Calculated properties

dissociation of cyclo[CH2CH2CH2CHCH2CH2CHCH]* into COD* and H* on the Ru(0001) surface, cod: 1,5-cyclooctadiene
functional: RPBE//rev-vdW-DF2
activation barrier from the adsorbed reactant: 0.65 eV